compound & system & functional & remark & electric quadrupole coupling constant C_Q of the O-17 nucleus [MHz] \\
\hline
InGaZnO4 in a low-density amorphous state at 5.53 g/cm³ & O atom (bonded to 1 Ga and 2 Zn; 2.78 Å from the defect) at an O vacancy holding two H (charge +2; as one H on metal and a hydroxyl; the missing O was bonded to 2 In, 1 Ga and 1 Zn; nearest metals Ga at 1.7 Å, Zn at 2.0 Å, In at 2.6 Å, In at 2.9 Å and Ga at 3.1 Å) & LAK on r2SCAN geometries & such values missed their lab check; a learned potential made the glass; the sign means little, as η is near 1 & -4.92 \\